r2SCAN+rVV10 gives the ligand transfer F* + AlCl(CH3)2 → Cl* + AlF(CH3)2, which hands Cl to a top Sc atom (originally bonded to 6 F) on ScF₃(100) surface at a six-coordinate site (1.62 nm² slab cell) an equilibrium length of the newly formed Cl-Sc bond in the optimized product structure of 2.51 Å.